Simulation summary

When the Sr-N pair (SrHf–NO) in ferroelectric orthorhombic hafnium oxide (charge state -1, 3-fold coordinated O site, C1 symmetry) is calculated with RPBE at r2SCAN's lattice, the bond length r(N–O) in the defect centre is 1.559 angstrom.
We ran HSE06 at r2SCAN's lattice on the Na-N pair (NaZn–NO) in zinc oxide (q = +2, point group C1) and found that its bond length r(N–O) in the defect centre is 1.239 angstrom.